First-principles data

cesium manganese germanide (CsMn6Ge2) (space group #123) / DFT (r2SCAN) / computed bandgap: 0.00 eV
intermetallic UMo26 (space group #229) / DFT (r2SCAN) / enthalpy of formation: 0.04 eV per atom
Cd5Hg5GdLiTe6Se6 (space group #1) / r2SCAN+rVV10 / volume per atom: 31.5 Å^3/atom
r-BN (space group R3m), (11-26) surface / DFT (r2SCAN) / E_surf: 3.04 J m⁻²